Simulation summary

Rh2O3(III)-type In2O3, [100]–[001] shear strain: +2.25%
functional: PBE0
calculated smallest direct gap: 3.344 eV
experiment: unstrained In2O3 (Ia-3): optical gap 3.7 eV

ScPd3 [Pm-3m], on the lattice of ScAl3
functional: PBEsol
bulk modulus: 101 GPa